According to r²SCAN, Ge2C3 in R3m (-1% biaxial strain in the (0001) plane) has a DOS near EF (about ±0.2 eV) of 0.147 states/eV per atom.
According to GGA-PBEsol, BaNbPt4 in F-43m has a formation energy from the elements of -0.11 eV atom⁻¹.
At the MACE-MPA-0 (machine-learned potential) level, AgCu4 in C2/m (+2% biaxial strain in the (100) plane) shows a V/N of 13.4 Å3/atom.
According to r²SCAN, AgCu2Bi in F-43m has a formation energy from the elements of 0.38 eV atom⁻¹.
At the CHGNet 0.3.0 (machine-learned potential) level, Si2C3 in I-4m2 (+1.2% uniaxial strain along [001]) shows a V/N of 9.5 Å3/atom.
According to WC, ScPb2NbO6 in P4/mmm (remark: doubtful) has a hole effective mass mh* harmonically averaged over directions of 0.451 m0.
According to MACE-MPA-0 (machine-learned potential), Hf5CN4 in I4/m has a V/N of 11.8 Å3/atom.
At the GGA-PBEsol level, PdSb2 in C2/c shows a lattice parameter a of 7.259 Å, a b lattice parameter of 6.769 Å, a c lattice constant of 6.772 Å, a ρ_calc of 7.883 g/cm3, a ⟨dNN⟩ of 2.592 Å and a conventional unit-cell parameter β of 117.6 °. When PdSb2 (pyrite, Pa-3) is measured, the density is 8.625 g/cm³ (298 K).